| Crystal | Symmetry | Case | Theory | Result |
|---|---|---|---|---|
| Co4NiVS8 | R3m | +3% biaxial strain in the (0001) plane | DFT (PBEsol) | near-Fermi-level density of states (DOS, window half-width ≈ 0.4 eV) 0.514 states/eV per atom; near-E<sub>F</sub> spin polarization -12.89 %; largest on-site spin moment 0.919 μB; energy relative to the unstrained structure 17.72 meV/atom; average in-plane stress (σ<sub>xx</sub> + σ<sub>yy</sub>)/2 (tensile > 0) 6.490 GPa |
| orthorhombic Sc<sub>2</sub>Ba<sub>2</sub>O<sub>5</sub> | Pbam | at 4 GPa | DFT (PBEsol) | onset of the high-absorption region (α ≥ 10/μm) 4.402 eV; optical reflectance for 589 nm light 15.10 %; refractive index at 589 nm 2.271; extinction coefficient at 589 nm 0.000; refractive index at 193 nm 2.314; extinction coefficient at 193 nm 1.220 |
| monoclinic Ni<sub>8</sub>Pt<sub>2</sub>Pd | C2/m | - | SevenNet-0 (machine-learned potential) | isotropic shear modulus μ (Hill approximation) 55.40 GPa; Hill Young's modulus E<sub>H</sub> 154.4 GPa; Poisson's ratio (Voigt–Reuss–Hill average) 0.393; polycrystalline P-wave velocity 5.125 km/s; aggregate shear-wave velocity V<sub>S</sub> 2.150 km/s; Debye characteristic temperature from elastic data 314.7 K |
| orthorhombic Co<sub>2</sub>Ru<sub>3</sub>Ni | Amm2 | - | MGGAC | calculated energy gap 0.00 eV |
| monoclinic C<sub>6</sub>H<sub>3</sub>Cl<sub>2</sub>NO<sub>2</sub> | P2<sub>1</sub>/m | at 4 GPa | r2SCAN+D3(BJ) | calculated energy gap 2.01 eV |
| monoclinic TlAgRb<sub>2</sub>F<sub>6</sub> | C2/m | -2% uniaxial strain along [100] | HSE06 hybrid DFT | average volume per atom 18.7 Å³/atom |
| rhombohedral Al<sub>2</sub>Y<sub>2</sub>Sc<sub>3</sub>N<sub>7</sub> | R3m | - | r2SCAN+D3(BJ)-ATM | average volume per atom 11.3 Å³/atom |
| Li2GeF6 | R3 | - | HSE06 hybrid DFT | electron band mass 0.81 m₀ |